Compound	Symmetry	Case	Functional	Result
CsRb$_{2}$InBr$_{4}$	P2/m, no. 10	+3.6% uniaxial strain along [010], other dimensions held	r2SCAN	average distance from each atom to its closest neighbor 3.440 Å; shortest Rb nearest-neighbour distance 3.402 Å; maximum first-shell bond length around rubidium 3.585 Å
Rb$_{2}$PbCd$_{2}$Se$_{4}$	C2/m, no. 12	+3% uniaxial strain along [010], other dimensions held	r2SCAN	average distance from each atom to its closest neighbor 2.904 Å; shortest Cd nearest-neighbour distance 2.588 Å; maximum first-shell bond length around cadmium 2.793 Å
Ba$_{2}$CaAu	P4/mmm, no. 123	on the lattice of Ba2SrAu	r2SCAN	average distance from each atom to its closest neighbor 3.626 Å; ⟨d$_{NN}$⟩ (Ca site, 12-fold coordination) 4.398 Å
Au$_{2}$N$_{2}$C$_{2}$SO	Pm, no. 6	on the lattice of Ag2N2C2SO	rVV10	average distance from each atom to its closest neighbor 1.464 Å; ⟨d$_{NN}$⟩ (Au site, 2-fold coordination) 2.051 Å